{"compound": "low-density amorphous structure of InGaZnO₄ at 5.24 grams per cubic centimetre", "system": "Ga atom (bonded to 5 O at 1.87 to 1.97 Å), defect-free, melt-quenched sample 1", "method": "r2SCAN meta-GGA", "remark": "such values missed their lab check; a learned potential made the glass", "C_Q(⁷¹Ga) [MHz]": 10.2, "asymmetry parameter of the nuclear quadrupole interaction": 0.75}